[r²SCAN] a-InGaZnO₄ (low density, 5.53 g/cc), O atom (bonded to 1 Ga and 3 Zn at 1.83 to 2.23 Å), defect-free, quenched sample 5 (remark: such values missed their lab check; a learned potential made the glass): C_Q (e²qQ/h) of ¹⁷O = -2.38 MHz, quadrupolar asymmetry parameter ηQ = 0.58
[LAK on r2SCAN geometries] amorphous In-Ga-Zn oxide (In:Ga:Zn = 1:3:2), O atom (neighbours Ga at 1.87 Å (which has 4 O), Ga at 1.89 Å (4 O), Zn at 2.10 Å (4 O); 2.52 Å from the defect) at an O vacancy holding one H (charge -1; as H on metal; the missing O was bonded to 2 Ga and 1 Zn; nearest metals Zn at 1.2 Å, Ga at 1.8 Å, Ga at 2.2 Å, Zn at 3.1 Å and Zn at 3.6 Å) (remark: such values missed their lab check; a learned potential made the glass; metals trap two of the electrons, and in HSE06 such forms are almost never as stable as charge +1; includes a lasting rearrangement of the glass): C_Q (e²qQ/h) of ¹⁷O = 5.94 MHz, quadrupolar asymmetry parameter ηQ = 0.73
[HSE06 on r2SCAN geometries] amorphous mixed oxide of indium, gallium and zinc in the atomic proportions 2:1:1, O atom (bonded to 2 In, 1 Ga and 1 Zn; 2.95 Å from the defect) at interstitial H (charge -1; as H on metal; nearest metals Ga at 1.6 Å, Zn at 2.4 Å, In at 2.7 Å, In at 3.3 Å and In at 3.3 Å) (remark: such values missed their lab check; a learned potential made the glass; usually not the lowest form at this charge; the sign means little, as η is near 1): C_Q (e²qQ/h) of ¹⁷O = -3.16 MHz